DFT results

At the HSE06 level, ordered Zn0.5Cd0.5S0.25Se0.5Te0.25 (space group Amm2, #38) (remark: doubtful: it includes the strain energy of another functional's geometry) shows an energy relative to the composition-weighted average of Cd4SSe2Te and Zn4SSe2Te in their Amm2 forms of 14.90 meV/atom.